Task: estimate the rigid-ion Morse (force field) result for LiNbO3-type MgTiO3 (ε_[1-100] = +2.25%, uniaxial).
Answer: energy relative to the unstrained cell 4.227 meV/atom and uniaxial stress, positive in tension 5.806 GPa

Task: estimate the DFT-PBEsol result for HgGaTe2 (space group I4/mcm, no. 140).
Answer: formation energy -0.11 eV/atom

Task: estimate the r²SCAN+D3(BJ) result for TiPt2S2Se4 (space group Cm) (on the lattice of ZrPt2S2Se4).
Answer: mean electron effective mass 0.63 m_e

Task: estimate the r²SCAN+D3(BJ)-ATM result for C12H10Cl2HgN2O4 (space group P-1, no. 2) (2 GPa).
Answer: mean electron effective mass 3.32 m_e

Task: estimate the DFT (r2SCAN) result for PbSi4C4Sn (space group Cm).
Answer: theoretical band gap 0.00 eV

Task: estimate the r²SCAN+rVV10 result for CoRu7 (space group Fm-3m, no. 225) (keeping the CoNi7 lattice).
Answer: theoretical band gap 0.00 eV

Q: What does SevenNet-l3i5 (machine-learned potential) give for Ru6CoNi (space group Pm-3, no. 200)?
A: The formation energy is 0.17 eV/atom.

Q: What does HSE06+D3 give for COTe (space group R3m, no. 160) (+2% strain along [11-20], no Poisson relaxation) (remark: doubtful: the differences between the cells may be largely numerical noise or rounding)?
A: The lowest optical phonon at the zone centre (negative if imaginary) is 67.60 cm⁻¹.

Q: What does DFT-PBEsol give for CaCoPdGe2 (space group I-4m2, no. 119)?
A: The density of states within about 0.2 eV of the Fermi level is 0.597 states/eV per atom, the spin polarisation near the Fermi level is 10.30 %, the shear modulus (Hill average) is 44.77 GPa, the Young's modulus (Hill average) is 116.6 GPa, the elastic constant C11 is 147.4 GPa and the elastic constant C12 is 51.71 GPa.

Task: estimate the DFT (r2SCAN) result for C10H4N4S4 (space group P21/c, no. 14).
Answer: mean electron effective mass 3.11 m_e

Task: estimate the DD-r²SCANH result for C4H12I4N2 (space group P-1, no. 2) (1.5 GPa).
Answer: theoretical smallest direct gap 3.503 eV

Q: What does HSE06+D3 give for C4H6O2 (space group P21/c, no. 14)?
A: The theoretical band gap is 4.84 eV.